1. ordered PtS0.75Se1.25 (Pm, monoclinic), 2D slab, 1-layer-thick film: HSE12s (remark: doubtful) ionization potential (IP) 6.3 eV
2. BaSrNCl (R3m, rhombohedral), (11-20)-oriented surface, d_slab = 15.7 Å: TASK ionization potential (IP) 1.8 eV